Simulation summary

[r2SCAN] GaB2As3 (P6_3mc), +0.5% biaxial strain in the (0001) plane: energy relative to the unstrained cell = 0.638 meV/atom, mean in-plane stress, positive in tension = 1.287 GPa
[PBEsol] Zr6PdSe2 (P-62m): formation energy = -0.80 eV/atom